Calculated properties

1. SrCu3Ge4O12 (Im-3, cubic): revTPSS (remark: doubtful) reciprocal of the direction-averaged inverse hole effective mass 4.231 m_e